Computed values

compound & space group & method & result \\
\hline
WTa & Imma & r²SCAN & rms displacement u$_{rms}$ of Ta along [100] at T = 298 K 0.055 angstrom; RMS atomic displacement (Ta, b axis, 298 K) 0.054 angstrom; u$_{rms}$ of Ta along c at 298 K 0.052 angstrom; rms displacement u$_{rms}$ of W along [100] at T = 298 K 0.052 angstrom; RMS atomic displacement (W, b axis, 298 K) 0.052 angstrom; u$_{rms}$ of W along c at 298 K 0.052 angstrom \\
CdK$_{2}$O$_{2}$ & Pbcn & r²SCAN & rms displacement u$_{rms}$ of O along [100] at T = 298 K 0.134 angstrom; RMS atomic displacement (O, b axis, 298 K) 0.128 angstrom; u$_{rms}$ of O along c at 298 K 0.106 angstrom \\
Ba2Mg3F10 & C2/m & r²SCAN & rms displacement u$_{rms}$ of F along [100] at T = 298 K 0.106 angstrom; RMS atomic displacement (F, b axis, 298 K) 0.113 angstrom; u$_{rms}$ of F along c at 298 K 0.112 angstrom \\
zirconium tetrafluoride & P4$_{2}$/m & r²SCAN & u$_{rms}$ of Zr along c at 298 K 0.061 angstrom; rms displacement of Zr perpendicular to c at 298 K 0.059 angstrom; u$_{rms}$ of F along c at 298 K 0.101 angstrom; rms displacement of F perpendicular to c at 298 K 0.092 angstrom \\
lanthanum chromite & R-3c & r²SCAN+U & u$_{rms}$ of La along c at 298 K 0.073 angstrom; rms displacement of La perpendicular to c at 298 K 0.069 angstrom; u$_{rms}$ of Cr along c at 298 K 0.053 angstrom; rms displacement of Cr perpendicular to c at 298 K 0.052 angstrom; u$_{rms}$ of O along c at 298 K 0.095 angstrom; rms displacement of O perpendicular to c at 298 K 0.082 angstrom \\
Pd(NO3)2 & P21/c & r²SCAN+rVV10 & rms displacement u$_{rms}$ of Pd along [100] at T = 298 K 0.125 angstrom; RMS atomic displacement (Pd, b axis, 298 K) 0.108 angstrom; u$_{rms}$ of Pd along c at 298 K 0.092 angstrom; rms displacement u$_{rms}$ of N along [100] at T = 298 K 0.125 angstrom; RMS atomic displacement (N, b axis, 298 K) 0.115 angstrom; u$_{rms}$ of N along c at 298 K 0.100 angstrom \\
CdBeS2 & Pna21 & r²SCAN & rms displacement u$_{rms}$ of S along [100] at T = 298 K 0.092 angstrom; RMS atomic displacement (S, b axis, 298 K) 0.088 angstrom; u$_{rms}$ of S along c at 298 K 0.088 angstrom \\
Pd$_{4}$Sc$_{5}$Si$_{6}$ & Immm & r²SCAN & rms displacement u$_{rms}$ of Sc along [100] at T = 298 K 0.078 angstrom; RMS atomic displacement (Sc, b axis, 298 K) 0.075 angstrom; u$_{rms}$ of Sc along c at 298 K 0.072 angstrom; rms displacement u$_{rms}$ of Pd along [100] at T = 298 K 0.069 angstrom; RMS atomic displacement (Pd, b axis, 298 K) 0.068 angstrom; u$_{rms}$ of Pd along c at 298 K 0.076 angstrom \\
Ba$_{2}$NBr & R-3m & r²SCAN+rVV10 & u$_{rms}$ of Ba along c at 298 K 0.102 angstrom; rms displacement of Ba perpendicular to c at 298 K 0.112 angstrom; u$_{rms}$ of N along c at 298 K 0.147 angstrom; rms displacement of N perpendicular to c at 298 K 0.140 angstrom; u$_{rms}$ of Br along c at 298 K 0.110 angstrom; rms displacement of Br perpendicular to c at 298 K 0.135 angstrom \\
LuCuS2 & Pnma & r²SCAN & rms displacement u$_{rms}$ of Lu along [100] at T = 298 K 0.087 angstrom; RMS atomic displacement (Lu, b axis, 298 K) 0.082 angstrom; u$_{rms}$ of Lu along c at 298 K 0.091 angstrom; rms displacement u$_{rms}$ of Cu along [100] at T = 298 K 0.133 angstrom; RMS atomic displacement (Cu, b axis, 298 K) 0.139 angstrom; u$_{rms}$ of Cu along c at 298 K 0.115 angstrom \\
RhScMgO$_{4}$ & Imma & r²SCAN & rms displacement u$_{rms}$ of Rh along [100] at T = 298 K 0.058 angstrom; RMS atomic displacement (Rh, b axis, 298 K) 0.053 angstrom; u$_{rms}$ of Rh along c at 298 K 0.057 angstrom; rms displacement u$_{rms}$ of O along [100] at T = 298 K 0.072 angstrom; RMS atomic displacement (O, b axis, 298 K) 0.071 angstrom; u$_{rms}$ of O along c at 298 K 0.074 angstrom \\
PtCaTeO$_{6}$ & P312 & r²SCAN & u$_{rms}$ of O along c at 298 K 0.089 angstrom; rms displacement of O perpendicular to c at 298 K 0.078 angstrom \\
NiCa$_{2}$Te$_{4}$O$_{10}$Cl$_{2}$ & P-1 & r²SCAN+U & rms displacement u$_{rms}$ of O along [100] at T = 298 K 0.101 angstrom; RMS atomic displacement (O, b axis, 298 K) 0.111 angstrom; u$_{rms}$ of O along c at 298 K 0.109 angstrom \\
CoBa$_{2}$Si$_{2}$O$_{7}$ & C2/c & r²SCAN+U & rms displacement u$_{rms}$ of Si along [100] at T = 298 K 0.076 angstrom; RMS atomic displacement (Si, b axis, 298 K) 0.076 angstrom; u$_{rms}$ of Si along c at 298 K 0.074 angstrom; rms displacement u$_{rms}$ of O along [100] at T = 298 K 0.102 angstrom; RMS atomic displacement (O, b axis, 298 K) 0.094 angstrom; u$_{rms}$ of O along c at 298 K 0.100 angstrom \\
Mo$_{4}$ErNa$_{5}$O$_{16}$ & I4$_{1}$/a & r²SCAN & u$_{rms}$ of Na along c at 298 K 0.115 angstrom; rms displacement of Na perpendicular to c at 298 K 0.127 angstrom; u$_{rms}$ of Er along c at 298 K 0.081 angstrom; rms displacement of Er perpendicular to c at 298 K 0.078 angstrom; u$_{rms}$ of Mo along c at 298 K 0.090 angstrom; rms displacement of Mo perpendicular to c at 298 K 0.084 angstrom \\
apatite-type strontium fluorovanadate & - & r²SCAN & u$_{rms}$ of F along c at 298 K 0.201 angstrom; rms displacement of F perpendicular to c at 298 K 0.107 angstrom \\